{"formula": "tetragonal Rb2TiH5", "sg": "P4/mmm", "xc": "SevenNet-l3i5 (machine-learned potential)", "remark": "without LO-TO splitting", "highest phonon wavenumber at q = 0 (without LO–TO splitting) [1/cm]": 1735}
{"formula": "rhombohedral NaBrF6", "sg": "R-3m", "xc": "DFT-LDA", "remark": "without LO-TO splitting", "highest phonon wavenumber at q = 0 (without LO–TO splitting) [1/cm]": 581}
{"formula": "tetragonal Fe2PtAlC", "sg": "P4/mmm", "xc": "DFT (PBEsol)", "remark": "without LO-TO splitting", "highest phonon wavenumber at q = 0 (without LO–TO splitting) [1/cm]": 666}
{"formula": "monoclinic Sn3ZrS3Se5", "sg": "Cm", "xc": "MACE-MPA-0+D3(BJ) (machine-learned potential)", "remark": "without LO-TO splitting", "highest phonon wavenumber at q = 0 (without LO–TO splitting) [1/cm]": 304}
{"formula": "VMnCoPt", "sg": "Pmmm", "xc": "DFT (PBEsol)", "remark": "doubtful; without LO-TO splitting", "highest phonon wavenumber at q = 0 (without LO–TO splitting) [1/cm]": 260}
{"formula": "tetragonal Ti5Co4Al", "sg": "P4/mmm", "xc": "PET-OMat-S (machine-learned potential)", "remark": "without LO-TO splitting", "highest phonon wavenumber at q = 0 (without LO–TO splitting) [1/cm]": 316}
{"formula": "rhombohedral BeHg3S4", "sg": "R3m", "xc": "PET-OMAD-S (machine-learned potential)", "remark": "without LO-TO splitting", "highest phonon wavenumber at q = 0 (without LO–TO splitting) [1/cm]": 604}
{"formula": "monoclinic Be2Sn2P3As", "sg": "C2", "xc": "PET-OMAD-S (machine-learned potential)", "remark": "without LO-TO splitting", "highest phonon wavenumber at q = 0 (without LO–TO splitting) [1/cm]": 586}